Simulation summary

With DFT (LDA), we obtain for CrIn2SbO8 (space group Cmmm, no. 65) a highest spin moment of any atom of 1.233 Bohr magnetons.